Simulation summary

Q: What does DFT (PBEsol) give for the band of the O-H stretch of weakly hydrogen-bonded OH bonded to Si (one mode per cell) at the reacting site before the step O-HfBr3* + H2S → O-HfBr2(SH)* + HBr (earlier: HfBr4 binds at O-H and loses Br as HBr) on α-cristobalite SiO2(101) with a single-silanol density of 4.9 nm⁻² (1.6 nm² cell) (remark: not checked against measurements; rough, from few k-points)?
A: The integrated IR absorption intensity per cell, summed over both in-plane polarisations is 810 km/mol.